Simulation summary

RuFeCo4 (Pmmm); SevenNet-0 (machine-learned potential); formation energy: 0.09 eV per atom
Mg2N4SbTl (Pmn2_1, No. 31), on the lattice of Mg2InSbN4; DFT-HSE06; computed lowest direct band-gap energy E_dir: 1.883 eV
Fe6Ge6Mn (P6/mmm, No. 191), +2% uniaxial strain along [11-20], other dimensions held; DFT-r2SCAN; net magnetization: 1.32 μ_B/atom
KGeP (P63mc); PET-MAD-S 1.6 (machine-learned potential); lowest zone-centre optic mode frequency (negative when imaginary): 60.36 cm⁻¹
AlCuTi4 (P4/mmm, No. 123); MACE-MPA-0 (machine-learned potential) (remark: without LO-TO splitting); ω_max(Γ): 272 cm⁻¹
Hf2IrMn3 (R-3m, No. 166), spins up-up-down; MS-B86bl; D(E) averaged from about 0.2 eV below to about 0.2 eV above E_F: 0.790 states/eV per atom; spin polarization near the Fermi level: 0.93 %; max. atomic spin moment m_s: 2.234 μ_B
ordered ReSSe0.5Te0.5, two-dimensional crystal, on the lattice of W2S2SeTe; DFT (LDA) (remark: doubtful); WF: 4.69 eV
Ag2HgS2Se2Sn (Cm, No. 8); TM; reflectivity at 589 nm: 27.51 %; real refractive index (589 nm): 2.901; real refractive index (193 nm): 2.023; extinction coefficient κ (λ = 193 nm): 1.822
ordered Si0.5Ge0.375Sn0.125 (Pmm2, No. 25), +4.5% biaxial strain in the (010) plane; DFT-r2SCAN; cell volume per atom: 24.4 Å³/atom
K4Ta3NbO12 (Im-3m); DFT-HSE06; cell volume per atom: 12.7 Å³/atom
HgPbSe4Sn2 (Cmmm, No. 65); DFT (LDA); D(E) averaged from about 0.2 eV below to about 0.2 eV above E_F: 0.158 states/eV per atom
ordered Ga0.6Al0.4P0.8Sb0.2 (Imm2, No. 44); DFT-HSE06; longest Ga–neighbour distance in the first coordination sphere: 2.577 Å
ordered In0.5Al1.5S0.5Te2.5 (Cm, No. 8); optB88-vdW; formation energy: -0.55 eV per atom
Ge2HfMo2Ta (P4mm, No. 99); DFT-r2SCAN; cell volume per atom: 16.7 Å³/atom
AgAu2In2Sn (R3m, No. 160); DFT-r2SCAN; cell volume per atom: 23.1 Å³/atom
Al5Ni2Sc (Immm, No. 71); MACE-MPA-0 (machine-learned potential) (remark: without LO-TO splitting); ω_max(Γ): 418 cm⁻¹
GeKO (I4/mmm, No. 139); DFT-PBEsol; formation energy: -0.94 eV per atom
Ca3CdO4 (Pmmm); RPA@r2SCAN; formation energy: -2.75 eV per atom
ordered Hf0.25Ti0.75V2N (I4mm, No. 107); PET-OMat-S (machine-learned potential); formation energy: -0.89 eV per atom
ordered Cd2Sn0.5Si0.5O4 (P2/m, No. 10), at 3 GPa; HSE06@PBE; computed E_gap: 2.29 eV
CMn2Sb (P6_3/mmc, No. 194); DFT-HSE06 (remark: doubtful); formation energy: 0.27 eV per atom
C18H14O2S2 (P-1, No. 2), at 2 GPa; OFR2; computed E_gap: 0.69 eV
SrMg2NiF8 (P2/m); DFT-HSE06 (remark: doubtful: it includes the strain energy of another functional's geometry); formation energy: -3.40 eV per atom
Ag2ScAlO4 (P2/m); SevenNet-0 (machine-learned potential); formation energy: -2.12 eV per atom